{"formula": "TaZrSTe₃", "sg": "P3m1, #156", "xc": "rVV10", "elastic stiffness c33 [GPa]": 45.42, "elastic stiffness c44 [GPa]": 13.91, "Poisson's ratio (Hill)": 0.251}
{"formula": "Zr₂TiS₃Se₃", "sg": "R3, #146", "case": "ε_[112̄0] = +1%, uniaxial", "xc": "r2SCAN+D3(BJ)", "calculated Eg^dir [eV]": 0.923}
{"formula": "In₃Ga₃NP₄As", "sg": "P1, #1", "case": "under biaxial strain of +1.5% in the (010) plane, other dimensions fixed", "xc": "PET-OMAD-S+D3(BJ) (machine-learned potential)", "strain energy per atom [meV/atom]": 5.260, "mean biaxial stress (tension positive) [GPa]": 2.642}
{"formula": "ordered MnSe₀.₅Te₀.₅", "sg": "Cm, #8", "xc": "hybrid DFT (HSE06)", "max. atomic spin moment ms [μ_B]": 4.481}
{"formula": "PbSnZn₂Te₄", "sg": "P3m1, #156", "xc": "PET-MAD-S 1.6 (machine-learned potential)", "lowest Γ-point phonon frequency excluding acoustic modes (imaginary reported as negative) [1/cm]": -33.45}
{"formula": "Ta₈Co", "sg": "I4/mmm, #139", "case": "under biaxial strain of -3% in the (001) plane, other dimensions fixed", "xc": "PBEsol+DMFT", "maximum dynamically screened moment of a d shell in the paramagnetic state [μ_B]": 0.191, "highest instantaneous on-site magnetic moment of the d electrons [μ_B]": 1.482, "quasiparticle mass renormalisation": 1.061}
{"formula": "dihafnium silicide", "sg": "I4/mcm, #140", "xc": "WC", "average DOS within approximately ±0.2 eV of the Fermi level [states/eV per atom]": 0.416}
{"formula": "ZnGa4As4S", "sg": "R3m", "xc": "PET-OMAD-S (machine-learned potential)", "remark": "without LO-TO splitting", "highest phonon wavenumber at q = 0 (without LO–TO splitting) [1/cm]": 335}
{"formula": "BiAs₃Se₆", "sg": "P2₁/m, #11", "case": "under biaxial strain of +1.5% in the (001) plane, other dimensions fixed", "xc": "DFT (PBEsol)", "directionally averaged hole effective mass (harmonic mean) [m_e]": 0.561, "strain energy per atom [meV/atom]": 3.040, "mean biaxial stress (tension positive) [GPa]": 1.392}
{"formula": "LuAuSSe", "sg": "C2/m", "xc": "N12-SX", "calculated Eg^dir [eV]": 1.764}
{"formula": "Rb₃KIn₄Bi₄H₄", "sg": "R3m, #160", "xc": "hybrid DFT (HSE06)", "volume [Å3/atom]": 32.1}
{"formula": "Ta₂Mn₃Al", "sg": "P4/mmm, #123", "xc": "DFT (r2SCAN)", "mass density [g/cm3]": 10.41, "mean nearest-neighbor separation [Å]": 2.647, "lattice parameter a [Å]": 3.058, "cell parameter along the c axis [Å]": 9.446, "mean Ta-site bond distance (CN = 8) [Å]": 2.686}
{"formula": "C₆Br₆", "sg": "P2₁/c, #14", "case": "in the unit cell of C₆I₆", "xc": "r2SCAN+D3(BJ)", "remark": "doubtful", "directionally averaged hole effective mass (harmonic mean) [m_e]": 2.794}
{"formula": "La₂S₂Se", "sg": "R3̄m, #166", "xc": "HSE06+D3(BJ)", "calculated band gap [eV]": 3.32}
{"formula": "Sr₂HfO₄", "sg": "I4/mmm, #139", "case": "at a pressure of 15 GPa", "xc": "DFT (PBEsol)", "calculated band gap [eV]": 3.66}
{"formula": "Pb₇SnS₆Se₂", "sg": "P2/m, #10", "case": "under biaxial strain of +3% in the (100) plane, other dimensions fixed", "xc": "DFT (r2SCAN)", "strain energy per atom [meV/atom]": 18.99, "mean biaxial stress (tension positive) [GPa]": 3.536}